magnesium cobalt phosphide Mg5Co9P7 (space group P-6), uniaxial strain ε = +2% along [0001] by LDA → density of states within about 0.4 eV of the Fermi level 0.640 states/eV per atom
PbPt2S2Te (space group P-4m2) by PBE (remark: doubtful) → density of states within about 0.4 eV of the Fermi level 0.268 states/eV per atom
CoTi2O4 (space group Fd-3m), on the lattice of CoCr2O4 by r2SCAN → density of states within about 0.4 eV of the Fermi level 0.432 states/eV per atom, spin polarisation near the Fermi level -74.70 %, largest spin moment on one atom 2.396 μB
Al3B5P8 (space group P3m1) by PBE+D3(BJ) → density of states within about 0.4 eV of the Fermi level 0.211 states/eV per atom
intermetallic MnFePtNi9 (space group P4mm), -2.4% (110) biaxial strain by PBEsol → density of states within about 0.4 eV of the Fermi level 1.099 states/eV per atom, spin polarisation near the Fermi level -34.20 %, largest spin moment on one atom 3.016 μB, energy relative to the unstrained cell 18.93 meV/atom, mean in-plane stress, positive in tension -11.15 GPa
intermetallic Fe2Co2PtNi7 (space group Pmm2), +1.5% (001) biaxial strain by PBE → density of states within about 0.4 eV of the Fermi level 1.055 states/eV per atom, spin polarisation near the Fermi level -57.51 %, largest spin moment on one atom 2.828 μB, energy relative to the unstrained cell 3.336 meV/atom, mean in-plane stress, positive in tension 3.116 GPa
tungsten molybdenum nitride W3Mo5N8 (space group P-3m1), -1% (0001) biaxial strain by r2SCAN → density of states within about 0.4 eV of the Fermi level 0.349 states/eV per atom, energy relative to the unstrained cell 5.260 meV/atom, mean in-plane stress, positive in tension -8.068 GPa
cobalt silicide CoSi2 (space group Cmce) by AM05 → density of states within about 0.4 eV of the Fermi level 0.292 states/eV per atom
Sb8Se3Te (space group P3m1), -1.2% (0001) biaxial strain by PBEsol (remark: doubtful) → density of states within about 0.4 eV of the Fermi level 0.429 states/eV per atom
La7Ni3 (space group P63mc), -1% biaxial strain in the (10-10) plane by optB86b-vdW → density of states within about 0.4 eV of the Fermi level 1.179 states/eV per atom
titanium molybdenum niobium oxide TiMo2NbO8 (space group Immm) by PBEsol → density of states within about 0.4 eV of the Fermi level 0.420 states/eV per atom
tungsten molybdenum nitride WMoN2 (space group P-3m1), +3% (11-20) biaxial strain by PBE → density of states within about 0.4 eV of the Fermi level 0.519 states/eV per atom, energy relative to the unstrained cell 39.16 meV/atom, mean in-plane stress, positive in tension 19.93 GPa